Mg8Ag6AlGa (I4/mmm) | DFT-r2SCAN (remark: doubtful: the cell and its end members may not have kept one structure) | energy of mixing ΔE_mix (reference states: Mg4Ag3Ga and Mg4Ag3Al, both in space group P4/mmm) 2.097 meV/atom